PBEsol predicts that Pb substituting for Si (6-fold site) in Sc2ZrNi4Si4 (Immm) (1 in 16) has an electronic density of states near the Fermi level (within about 0.4 eV) of 0.542 states/eV per atom.

HSE12s gives a Pd-for-Ir substitution in AlNiIrY2 (No. 44) (Pd doping level: 25%) an electronic density of states near the Fermi level (within about 0.4 eV) of 0.559 states/eV per atom.

TM predicts that Pd9MnCa2 (No. 123) has an electronic density of states near the Fermi level (within about 0.4 eV) of 0.814 states/eV per atom, a spin polarization P close to the Fermi level of -4.05 % and a largest single-site spin moment (m_max) of 3.943 μ_B.

rSCAN gives Ni3Sn-type InTi3 an electronic density of states near the Fermi level (within about 0.4 eV) of 1.145 states/eV per atom.

r2SCAN+SOC gives PdRu6 (C2/m) an electronic density of states near the Fermi level (within about 0.4 eV) of 1.070 states/eV per atom.

SCAN+rVV10 predicts that Ir substituting for Cr in C11b Cr2Al (I4/mmm) (1 in 18) has an electronic density of states near the Fermi level (within about 0.4 eV) of 0.635 states/eV per atom.

HSE06 predicts that neutral antisite Zn on the Nb sublattice in ZnNb4Ti4 (No. 139) (27-atom host supercell) has an electronic density of states near the Fermi level (within about 0.4 eV) of 0.887 states/eV per atom.

PBEsol predicts that a neutral Zr-on-Mg antisite in MgZr3N (Pmmm) (30-atom cell) has an electronic density of states near the Fermi level (within about 0.4 eV) of 0.720 states/eV per atom.

TM gives neutral B in an interstitial position in Nb2La2O5S2 (No. 139) (33-atom host supercell) an electronic density of states near the Fermi level (within about 0.4 eV) of 0.104 states/eV per atom.

SCAN+rVV10 predicts that Ti2WSiC4 (No. 6) has an electronic density of states near the Fermi level (within about 0.4 eV) of 0.313 states/eV per atom.

HISS gives a P-for-Te substitution in CuSc4Te (No. 11) (P doping level: 25%) an electronic density of states near the Fermi level (within about 0.4 eV) of 0.610 states/eV per atom.

r²SCAN predicts that neutral antisite Rh on the Ge sublattice (site 1 of 3) in Rh3La2MgGe4 (No. 115) (30-atom host supercell) has an electronic density of states near the Fermi level (within about 0.4 eV) of 0.617 states/eV per atom.

LDA gives neutral O in an interstitial position in PdCoSb2 (No. 164) (36-atom host supercell) an electronic density of states near the Fermi level (within about 0.4 eV) of 0.607 states/eV per atom.

MS1 predicts that a neutral Mg-on-Hf antisite in Mg3Hf2TaN6 (C2/m) (36-atom cell) has an electronic density of states near the Fermi level (within about 0.4 eV) of 0.091 states/eV per atom.

HSE12 gives a neutral Zn vacancy defect (site 1 of 3) in Zn3IrSc4 (No. 123) (32-atom host supercell) an electronic density of states near the Fermi level (within about 0.4 eV) of 0.429 states/eV per atom.

PBEsol predicts that a Ti-for-vanadium substitution in VNb2O6 (No. 136) (substituted fraction x = 1/4) (remark: not the ground state) has an electronic density of states near the Fermi level (within about 0.4 eV) of 0.499 states/eV per atom, a spin polarization P close to the Fermi level of 20.09 %, a total spin magnetic moment of the cell of 7.502 μ_B and a largest single-site spin moment (m_max) of 1.494 μ_B.

HSE06 gives a Ga-for-Ti substitution in TiZrTe4 (No. 10) (substituted fraction x = 1/4) an electronic density of states near the Fermi level (within about 0.4 eV) of 0.224 states/eV per atom.

MS2 gives fcc platinum an electronic density of states near the Fermi level (within about 0.4 eV) of 1.470 states/eV per atom.

SCAN predicts that a neutral N vacancy defect (next to 4 Hf and 2 Mg) in Hf3MgN4 (No. 221) (32-atom host supercell) has an electronic density of states near the Fermi level (within about 0.4 eV) of 0.180 states/eV per atom.

r2SCAN+rVV10 predicts that Pt3Hf2Se5Te5 (No. 1) has an electronic density of states near the Fermi level (within about 0.4 eV) of 0.287 states/eV per atom.

HSE03 predicts that Al2PtCo2Mo3 (No. 6) has an electronic density of states near the Fermi level (within about 0.4 eV) of 0.597 states/eV per atom.

MS0 predicts that MoTaS3Se (No. 26) has an electronic density of states near the Fermi level (within about 0.4 eV) of 0.424 states/eV per atom.

PBEsol gives neutral interstitial In in InNi2CoSb (No. 187) (30-atom host supercell) an electronic density of states near the Fermi level (within about 0.4 eV) of 0.781 states/eV per atom.

PBEsol predicts that a Ga-for-Si substitution in PbPt5Si (No. 123) (substituted fraction x = 1/4) has an electronic density of states near the Fermi level (within about 0.4 eV) of 0.312 states/eV per atom.